Simulation summary

Cs3KZn2Br8 [P-3m1] by r²SCAN+rVV10 -> m* of holes parallel to the (001) plane 5.7 m_e, c-axis hole mass mh,c 16 m_e
Fr2MnV2O6Br2 [Cmm2] by r²SCAN+U -> effective mass of holes in the a direction 7.7 m_e, c-axis hole mass mh,c 12 m_e
CsAgYBr6 [C2] by r²SCAN+rVV10 -> hole effective mass along the b axis 13 m_e, hole effective mass perpendicular to the bc plane 28 m_e, c-axis hole mass mh,c 30 m_e
Cs2LiYBr6 (CLYB) [R-3m] by r²SCAN+rVV10 -> m* of holes parallel to the (001) plane 2.2 m_e, c-axis hole mass mh,c 5.5 m_e
HgGaAlTe4 [I-4] by r²SCAN+rVV10 -> m* of holes parallel to the (001) plane 0.61 m_e, c-axis hole mass mh,c 0.62 m_e
BaGdCuSeS2 [Cmcm] by r²SCAN+rVV10 -> effective mass of holes in the a direction 0.51 m_e, c-axis hole mass mh,c 1.3 m_e, hole effective mass along the b axis 2.9 m_e
La8O8Te3Se [P4/mmm] by r2SCAN meta-GGA -> m* of holes parallel to the (001) plane 0.43 m_e
Mg2NbVO6 [R3] by r²SCAN+U -> m* of holes parallel to the (001) plane 6.5 m_e, c-axis hole mass mh,c 4.7 m_e
Cu4MnSi2S7 [C2] by r2SCAN meta-GGA -> hole effective mass at 17° from the c* axis 0.66 m_e, hole effective mass along the b axis 1.9 m_e, hole mass 17° off the a-axis 9.4 m_e
CsAgLaBr6 [C2] by r²SCAN+rVV10 -> hole effective mass along the b axis 13 m_e, effective hole mass mh parallel to [101] 28 m_e
Sc2Hf2O7 [C2/m] by r2SCAN meta-GGA -> effective hole mass mh parallel to [10−1] 1.7 m_e, hole effective mass along the b axis 4.0 m_e, hole mass 12° off [101] 8.4 m_e
CsFeP2S7 [C2] by r²SCAN+rVV10 -> hole mass 7° off [10−1] 2.3 m_e, hole effective mass along the b axis 3.0 m_e, hole mass 8° off [101] 3.8 m_e
C15H16N5O3 [P-1] by r²SCAN+rVV10 -> effective mass of holes in the a direction 17 m_e
K3CuP2S7 [P21/c] by r²SCAN+rVV10 -> hole effective mass along the b axis 6.2 m_e, hole mass 9° off the a-axis 24 m_e
Cs2ZnZrS4 [Fddd] by r²SCAN+rVV10 -> effective mass of holes in the a direction 1.2 m_e, hole effective mass along the b axis 2.4 m_e, c-axis hole mass mh,c 31 m_e
Na3CuH4 [Pmn21] by r2SCAN meta-GGA -> c-axis hole mass mh,c 0.65 m_e, effective mass of holes in the a direction 4.2 m_e, hole effective mass along the b axis 6.8 m_e